Computed values

Q: What does PET-MAD-S 1.6 (machine-learned potential) give for a neutral Se-on-Sn antisite (Se_Sn) (site 2 of 2) in CdSn3Se4 (cadmium tin selenide) in R-3m (32-atom cell, μ_i = μ_i(pure element))?
A: The formation energy E_f is 1.64 eV.

Q: What does r2SCAN meta-GGA give for a neutral vacant Rh site (Va_Rh) (14-fold site) in intermetallic LaRh6In5 in Cmmm (36-atom cell, μ_i = μ_i(pure element))?
A: The formation energy E_f is 0.74 eV.

Task: estimate the MACE-MPA-0 (machine-learned potential) result for a neutral vacant O site (Va_O) (next to 1 Cu and 3 Ga) in CuGa4AlO8 (copper gallium aluminum oxide) in F-43m (28-atom cell, μ_i = μ_i(pure element)).
Answer: formation energy E_f 4.25 eV

Task: estimate the HSE06 hybrid DFT result for a neutral vacant Cd site (Va_Cd) (site 6 of 6) in Cd6SSe2Te3 in Cm (36-atom cell, μ_i = μ_i(pure element)) (remark: doubtful: it includes the strain energy of another functional's geometry).
Answer: formation energy E_f 3.81 eV

Q: What does PET-OMAD-S (machine-learned potential) give for a neutral Cu-on-Pd antisite (Cu_Pd) in intermetallic CaLaPdCu in F-43m (32-atom cell, μ_i = μ_i(pure element))?
A: The formation energy E_f is 1.30 eV.

Task: estimate the DFT-LDA result for a neutral vacant In site (Va_In) (site 3 of 3) in intermetallic Sc3In5 in Cmmm (supercell of 32 atoms, under indium-rich conditions) (remark: doubtful: it includes the strain energy of another functional's geometry).
Answer: formation energy E_f 1.89 eV

Q: What does DFT-LDA give for a neutral Mg vacancy in MgAg2SiS4 in I-42m (32-atom cell, from the pure elements) (remark: doubtful: it includes the strain energy of another functional's geometry)?
A: The formation energy E_f is 4.14 eV.

Task: estimate the GGA-PBEsol result for a neutral vacant Co site (Va_Co) in Fe6CoSi (iron cobalt silicide) in P4/mmm (32-atom cell, μ_i = μ_i(pure element)).
Answer: formation energy E_f 2.46 eV

Q: What does mBEEF give for a neutral Au vacancy (next to 5 In and 3 Sn) in Au4In4Sn3Sb in P1 (36-atom cell, from the pure elements) (remark: doubtful: it includes the strain energy of another functional's geometry)?
A: The formation energy E_f is 1.44 eV.

Q: What does BEEF-vdW give for a neutral vacant Sr site (Va_Sr) (site 1 of 2) in Sr4N2BrI in R-3m (32-atom cell, μ_i = μ_i(pure element)) (remark: doubtful: it includes the strain energy of another functional's geometry)?
A: The formation energy E_f is 3.90 eV.

Task: estimate the r2SCAN meta-GGA result for a neutral vacant Sr site (Va_Sr) in SrRh2P2 (strontium rhodium phosphide) in I4/mmm (25-atom cell, μ_i = μ_i(pure element)).
Answer: formation energy E_f 2.57 eV

Q: What does SevenNet-l3i5 (machine-learned potential) give for a neutral Ru vacancy in Ba2TiRuO6 in Fm-3m (40-atom cell, from the pure elements)?
A: The formation energy E_f is 3.64 eV.